| Formula | Symmetry | System | Functional | Remark | Result |
|---|---|---|---|---|---|
| Zr4Al3 | P6/mmm | (10-11) top surface, current along [-12-10], single crystal with fully diffuse surfaces | r²SCAN + a Boltzmann size-effect model | not checked against measurements; its bulk resistivity comes from a calculation that missed its lab check | thin-film resistivity at 295 K (5 nm thick) 51.6 μΩ cm; thin-film resistivity at 295 K (10 nm thick) 40.6 μΩ cm; thin-film resistivity at 295 K (20 nm thick) 34.9 μΩ cm |
| low-density amorphous InGaZnO₄ (5.53 g/cm³) | - | O atom (neighbours Ga at 1.82 Å (which has 4 O), In at 2.07 Å (4 O), In at 2.20 Å (5 O); 2.48 Å from the defect) at interstitial H (charge -1; as H on metal; nearest metals In at 2.0 Å, In at 2.0 Å, Zn at 2.4 Å, Zn at 2.9 Å and In at 3.1 Å) | HSE06 on r²SCAN geometries | such values missed their lab check; a learned potential made the glass; usually not the lowest form at this charge | quadrupole coupling C_Q of ¹⁷O 6.15 MHz; field-gradient asymmetry η 0.13 |